crystal & symmetry & case & functional & remark & highest phonon wavenumber at q = 0 (without LO–TO splitting) [cm⁻¹] \\
\hline
Ru2Pt3 & R-3m & +1.6% biaxial strain in the (0001) plane & PET-OMat-S (machine-learned potential) & without LO-TO splitting & 244 \\